First-principles data

formula  space group  system  theory  remark  result
InGa3P3Sb  Pm  -  MACE-MPA-0 (machine-learned potential)  without LO-TO splitting  highest zone-center phonon 327 cm-1
Ba4N2FCl  R-3m  -  PET-MAD-S 1.6 (machine-learned potential)  -  shear modulus (Hill average) 24.78 GPa; Young's modulus (Hill average) 62.84 GPa; elastic constant C11 74.59 GPa; elastic constant C12 27.58 GPa; elastic constant C13 28.44 GPa; elastic constant C33 89.97 GPa
YScCdAg  F-43m  -  PET-OMat-S (machine-learned potential)  -  formation energy -0.31 eV/atom
NbRuN2  Pmc21  -  SevenNet-0 (machine-learned potential)  -  volume 12.4 Å³/atom
HfZrSe3Te  P3m1  -  vdW-DF3-opt2  -  formation energy -1.24 eV/atom
Ag2Zn3Al3  R32  -  hybrid DFT (HSE06)  -  formation energy -0.02 eV/atom
SnGeSe4  C2/m  +0.75% biaxial strain parallel to (100)  r²SCAN+D3(BJ)  -  longest distance from Se to its first shell of neighbours 2.704 Å; strain normal to the (100) plane -0.671 %
K2Na2MgZn3P4  Fmm2  [100] axis strained by +3%, remaining dimensions unchanged  MACE-MPA-0 (machine-learned potential)  without LO-TO splitting  highest zone-center phonon 304 cm-1
Pb2CdS2Se  P1  -  DFT-PBEsol  -  volume 25.7 Å³/atom
KC2O2  C2/m  -  DFT-PBEsol  -  calculated smallest direct gap 2.681 eV
Na2Mg2PSb  P4mm  -  PET-OMat-S (machine-learned potential)  -  formation energy -0.54 eV/atom
Mg6Hf2ZrIn3  C2/m  -  OFR2  -  density of states within about 0.4 eV of the Fermi level 0.435 states/eV per atom
chalcopyrite lithium selenogallate  -  -  PET-MAD-S 1.6 (machine-learned potential)  -  lowest optical phonon at the zone centre (negative if imaginary) 73.15 cm⁻¹; mean lattice thermal conductivity at 300 K 9.449 W/(m K); lattice thermal conductivity across the c axis at 300 K 8.330 W/(m K); lattice thermal conductivity along the c axis at 300 K 11.69 W/(m K); mean lattice thermal conductivity at 300 K with a single isotope of each element 9.793 W/(m K)
Nb4Mo3Pt  Pmmm  -  hybrid DFT (HSE06)  -  lowest optical phonon at the zone centre (negative if imaginary) 98.51 cm⁻¹
LaInTe2  R3m  -  PET-MAD-S 1.6 (machine-learned potential)  -  lowest optical phonon at the zone centre (negative if imaginary) 44.31 cm⁻¹
D1a MoNi4  -  -  DFT (r2SCAN)  -  density of states within about 0.4 eV of the Fermi level 1.037 states/eV per atom